Simulation summary

## MgSiN2 (P3m1)
DFT-PBEsol results
theoretical density: 3.074 g/cm3
average nearest-neighbor distance: 1.783 angstrom
unit-cell parameter a: 3.083 angstrom
lattice parameter c: 5.276 angstrom
d_avg (Si site to first-shell neighbours): 1.641 angstrom
measured: MgSiN2 (Pna21): density 3.12 g/cm³ (X-ray density, X-ray powder diffraction)

## HfSnS4 (P-3m1, #164), under an applied pressure of 1 GPa
GLLB-SC results
hole conductivity effective mass (directional harmonic mean): 0.692 m_e

## Ni5Te8 (P-3m1, #164)
PET-OMat-S (machine-learned potential) results
volume: 21.6 Å³/atom

## TlAuNP (R3m), at 3 GPa
PET-OMat-S (machine-learned potential) results
remark: doubtful: it relaxed to a cell whose proportions differ from the given one's by over 8%
volume: 19.8 Å³/atom

## PbHgSeTe (P63mc), +0.8% biaxial strain in the (0001) plane
PBE+D3(BJ) results
perpendicular strain ε_⊥ along the (0001) normal: -0.599 %

## BaSnO3 (Imma, #74), +1.6% strain applied along the [001] axis
DFT-PBEsol results
distance from tin to the furthest atom in its first coordination sphere: 2.081 angstrom

## SnGe2Si2 (Cm, #8)
DFT (r2SCAN) results
distance from germanium to the closest atom in its first coordination shell: 2.393 angstrom
distance from germanium to the furthest atom in its first coordination sphere: 2.637 angstrom

## LuNi2Si2 (I4/mmm, #139), (001) plane strained biaxially by -2%
DFT (LDA) results
electronic DOS in a window of about ±0.2 eV centered on the Fermi energy: 0.669 states/eV per atom